DFT results

When the (11-20) surface of BaMg2Au [R3m] (4.8 Å film) is calculated with DFT-HSE06, the calculated band gap is 0.00 eV.
We ran DFT-HSE06 on Rh4Zn3Sb [I4/mmm] and found that its calculated band gap is 0.00 eV.
When Pd5Au2Te [#139] is calculated with DFT-HSE06, the calculated band gap is 0.00 eV.
When a (110)-oriented SrSn2Se3 surface [#26] (11.3 Å thick) is calculated with DFT-r2SCAN, the calculated band gap is 1.04 eV.
We ran rev-vdW-DF2 on a (110) thin film of PtGe2 (film thickness ~11 Å) and found that its calculated band gap is 0.00 eV.
When BrCl [Cmcm] is calculated with DD-PBE0, the calculated band gap is 3.22 eV.
When the (110) surface of Ba2Sn3O8 [C2/m] (17.1 Å film) is calculated with HSE12, the calculated band gap is 4.06 eV.
When a (100)-oriented Rb2TlBr3 surface [#71] (9.5 Å thick) is calculated with TM, the calculated band gap is 3.69 eV.
We ran HSEsol on the (010) surface of Ti2Nb2CN3 [C2/m] (4.6 Å film) and found that its calculated band gap is 0.00 eV.
When a (110)-oriented La3GaO surface [#123] (10.7 Å thick) is calculated with DFT-HSE06, the calculated band gap is 0.00 eV.
When a (11-20)-oriented K4MgCdSn2 surface [#187] (13.0 Å thick) is calculated with r2SCAN+rVV10 (remark: doubtful: the gap is so narrow that the bands may be crossed or inverted), the calculated band gap is 0.10 eV.
We ran DFT-HSE06 on the (110) surface of Cd2OSe [Cmc21] (10.8 Å film) (remark: doubtful: the cells may differ in a second way, such as a distortion that only some of them made, so their differences needn't come from the stated change) and found that its calculated band gap is 1.59 eV.
When a (101) thin film of Fe3Pt2Pd (~10 Å thick ({301} of the parent tetragonal lattice), outermost Pt replaced by Mn) is calculated with DFT-HSE06, the calculated band gap is 0.00 eV.
When a (100)-oriented FrK2NbO4 surface [#121] (16.2 Å thick) is calculated with HISS, the calculated band gap is 5.01 eV.
When ordered Zr0.6Ti0.4N [#71] is calculated with DFT-PBEsol, the calculated band gap is 0.00 eV.
We ran HSEsol on a (110) thin film of Cs2TlMnCl6 (thickness t ≈ 8 Å (ordered-cell indices), F substitution at the outermost Cl sites) and found that its calculated band gap is 2.30 eV.